crystal  case  functional  remark  result
equilibrium [MoOF5]⁻(aq) + H2O ⇌ [MoOF5(OH)]²⁻(aq) + H⁺(aq)  -  DLPNO-CCSD(T)/CBS//B3LYP-D4 plus ωB97M-V/SMD solvation with no outer waters and a literature proton hydration energy  the same calculation in ωB97M-V/SMD missed its lab check; the method's mean absolute error on like measurements is 4.4 log units  pKa (25 °C) 14.2
dissociation C9H7NO ⇌ C9H6NO⁻ + H⁺ in water  ligand, in any protonation state: 8-hydroxyquinolinate  ωB97M-V/SMD//B3LYP-D4 with 12 explicit outer waters plus a DLPNO-CCSD(T) correction found without them  the method's mean absolute error on like measurements is 1.0 log units  pKa (25 °C) 7.9
acid dissociation equilibrium [Cr(C2H3N3)(H2O)5]³⁺ ⇌ [Cr(C2H3N3)(OH)(H2O)4]²⁺ + H⁺ in water  ligand, in any protonation state: 1,2,4-triazole  r2SCAN-D4/SMD//B3LYP-D4 with 12 explicit outer waters  the same calculation in ωB97M-V/SMD missed its lab check; the method's mean absolute error on like measurements is 2.6 log units  pKa (25 °C) 4.1
the aqueous equilibrium C6H6O7²⁻ ⇌ C6H5O7³⁻ + H⁺  ligand, in any protonation state: citrate  r2SCAN-D4/SMD//B3LYP-D4 with no outer waters and a literature proton hydration energy  the same calculation in ωB97M-V/SMD missed its lab check; the method's mean absolute error on like measurements is 3.4 log units  pKa (25 °C) 14.1
loss of H⁺ from [NbOCl(OH)3(H2O)]⁻ to give [NbOCl(OH)4]²⁻ in aqueous solution  -  ωB97M-V/SMD//B3LYP-D4 with no outer waters and a literature proton hydration energy  this method missed its lab check; the method's mean absolute error on like measurements is 4.1 log units  pKa (25 °C) 8.5; ΔrG⦵(25 °C) 48.4 kJ/mol
aqueous-phase deprotonation step [Ru(OH)4(H2O)2] → [Ru(OH)5(H2O)]⁻ + H⁺  -  r2SCAN-D4/SMD//B3LYP-D4 with 12 explicit outer waters  the same calculation in ωB97M-V/SMD missed its lab check; the method's mean absolute error on like measurements is 2.6 log units  pKa (25 °C) 6.2
the aqueous equilibrium [Ge(OH)5]⁻ + H2O ⇌ [Ge(OH)6]²⁻ + H⁺  -  LC-ωPBE-D3(BJ)/SMD//B3LYP-D4 with no outer waters and a literature proton hydration energy  the same calculation in ωB97M-V/SMD missed its lab check; the method's mean absolute error on like measurements is 4.1 log units  pKa (25 °C) 23.0
aqueous-phase deprotonation [Ce(NO3)(H2O)8]²⁺ → [Ce(NO3)(OH)(H2O)6]⁺ + H⁺ + H2O  ligand, in any protonation state: nitrate  PBE0-D3(BJ)/SMD//B3LYP-D4 with no outer waters and a literature proton hydration energy  the same calculation in ωB97M-V/SMD missed its lab check; the method's mean absolute error on like measurements is 4.1 log units  pKa (25 °C) 6.1
the aqueous equilibrium [AsO(OH)2]⁻ ⇌ [AsO2(OH)]²⁻ + H⁺  -  ωB97M-V/SMD//B3LYP-D4 with no outer waters and a literature proton hydration energy  this method missed its lab check; the method's mean absolute error on like measurements is 4.1 log units  pKa (25 °C) 22.3; ΔrG⦵(25 °C) 127.3 kJ/mol
solution-phase equilibrium [Cr(OH)2(H2O)4]⁺ ⇄ [Cr(OH)3(H2O)3] + H⁺ (solvent: water)  -  ωB97M-V/SMD//B3LYP-D4 with 12 explicit outer waters  this method missed its lab check; the method's mean absolute error on like measurements is 1.6 log units  pKa (25 °C) 6.3; ΔrG⦵(25 °C) 35.9 kJ/mol
the aqueous equilibrium [Zn(NH3)3(H2O)3]²⁺ ⇌ [Zn(NH3)3(OH)]⁺ + 2 H2O + H⁺  -  DLPNO-CCSD(T)/CBS//B3LYP-D4 plus ωB97M-V/SMD solvation with no outer waters and a literature proton hydration energy  the same calculation in ωB97M-V/SMD missed its lab check; the method's mean absolute error on like measurements is 4.4 log units  pKa (25 °C) 2.7
acid dissociation equilibrium [Ga(C2H7NO)(H2O)4]³⁺ ⇌ [Ga(C2H7NO)(OH)(H2O)3]²⁺ + H⁺ in water  ligand, in any protonation state: ethanolamine  PBE0-D3(BJ)/SMD//B3LYP-D4 with no outer waters and a literature proton hydration energy  the same calculation in ωB97M-V/SMD missed its lab check; the method's mean absolute error on like measurements is 4.1 log units  pKa (25 °C) -1.5
the aqueous equilibrium [CoCl(H2O)5]²⁺ ⇌ [CoCl(OH)(H2O)4]⁺ + H⁺  -  LC-ωPBE-D3(BJ)/SMD//B3LYP-D4 with no outer waters and a literature proton hydration energy  the same calculation in ωB97M-V/SMD missed its lab check; the method's mean absolute error on like measurements is 4.1 log units; a closed shell was kept, though an open one is lower; a species may have a lower form  pKa (25 °C) -1.1
the aqueous equilibrium [Ni(C2H6O7P2)(H2O)4] ⇌ [Ni(C2H5O7P2)(H2O)4]⁻ + H⁺  ligand, in any protonation state: 1-hydroxyethane-1,1-diphosphonate  r2SCAN-D4/SMD//B3LYP-D4 with 12 explicit outer waters  the same calculation in ωB97M-V/SMD missed its lab check; the method's mean absolute error on like measurements is 2.6 log units  pKa (25 °C) 3.4
aqueous-phase deprotonation step [WO(C6H4O2)(OH)2(H2O)] → [WO2(C6H4O2)(OH)(H2O)]⁻ + H⁺  ligand, in any protonation state: catecholate  ωB97M-V/SMD//B3LYP-D4 with 12 explicit outer waters plus a DLPNO-CCSD(T) correction found without them  the same calculation in ωB97M-V/SMD missed its lab check; the method's mean absolute error on like measurements is 1.9 log units  pKa (25 °C) -0.3
aqueous-phase deprotonation step [Cu(HSO4)(H2O)3] → [Cu(SO4)(H2O)3]⁻ + H⁺  ligand, in any protonation state: sulfate  ωB97M-V/SMD//B3LYP-D4 with no outer waters and a literature proton hydration energy  this method missed its lab check; the method's mean absolute error on like measurements is 4.1 log units  pKa (25 °C) -0.4; ΔrG⦵(25 °C) -2.2 kJ/mol
acid dissociation equilibrium [Ru(NH2OH)(H2O)5]³⁺ ⇌ [Ru(NH2OH)(OH)(H2O)4]²⁺ + H⁺ in water  ligand, in any protonation state: hydroxylamine  ωB97M-V/C-PCM//B3LYP-D4 with no outer waters and a literature proton hydration energy  the same calculation in ωB97M-V/SMD missed its lab check  pKa (25 °C) -13.0
aqueous-phase deprotonation [Sn(NH3)(H2O)5]²⁺ → [Sn(NH3)(OH)(H2O)3]⁺ + H⁺ + H2O  -  DLPNO-CCSD(T)/CBS//B3LYP-D4 plus ωB97M-V/SMD solvation with no outer waters and a literature proton hydration energy  the same calculation in ωB97M-V/SMD missed its lab check; the method's mean absolute error on like measurements is 4.4 log units  pKa (25 °C) -0.2
solution-phase equilibrium [VO2(H3PO4)(H2O)3]⁺ ⇄ [VO2(H2PO4)(H2O)3] + H⁺ (solvent: water)  ligand, in any protonation state: phosphate  LC-ωPBE-D3(BJ)/SMD//B3LYP-D4 with no outer waters and a literature proton hydration energy  the same calculation in ωB97M-V/SMD missed its lab check; the method's mean absolute error on like measurements is 4.1 log units  pKa (25 °C) -3.6
aqueous-phase deprotonation step [SeO2(OH)2] → [SeO3(OH)]⁻ + H⁺  -  ωB97M-V/SMD//B3LYP-D4 with 12 explicit outer waters plus a DLPNO-CCSD(T) correction found without them  the same calculation in ωB97M-V/SMD missed its lab check; the method's mean absolute error on like measurements is 1.9 log units; a structure keeps a stray imaginary mode; a species often fell apart among outer waters  pKa (25 °C) -2.8
acid dissociation equilibrium [Ga(C3H4N2)(H2O)5]³⁺ ⇌ [Ga(C3H4N2)(OH)(H2O)4]²⁺ + H⁺ in water  ligand, in any protonation state: imidazole  r2SCAN-D4/SMD//B3LYP-D4 with 12 explicit outer waters  the same calculation in ωB97M-V/SMD missed its lab check; the method's mean absolute error on like measurements is 2.6 log units  pKa (25 °C) 0.3
the aqueous equilibrium [ZrCl(OH)3(H2O)2] ⇌ [ZrCl(OH)4(H2O)]⁻ + H⁺  -  ωB97M-V/SMD//B3LYP-D4 with 12 explicit outer waters  this method missed its lab check; the method's mean absolute error on like measurements is 1.6 log units; a species may have a lower form  pKa (25 °C) 6.1; ΔrG⦵(25 °C) 34.8 kJ/mol
aqueous-phase deprotonation step [ZrCl3(OH)(H2O)2] → [ZrCl3(OH)2(H2O)]⁻ + H⁺  -  DLPNO-CCSD(T)/CBS//B3LYP-D4 plus ωB97M-V/SMD solvation with no outer waters and a literature proton hydration energy  the same calculation in ωB97M-V/SMD missed its lab check; the method's mean absolute error on like measurements is 4.4 log units  pKa (25 °C) 2.2
[Co(OH)(H2O)5]2+ = [Co(OH)2(H2O)4]+ + H+ (aqueous)  -  r2SCAN-D4/SMD//B3LYP-D4 with no outer waters and a literature proton hydration energy  the same calculation in ωB97M-V/SMD missed its lab check; the method's mean absolute error on like measurements is 4.0 log units  pKa (25 °C) -0.4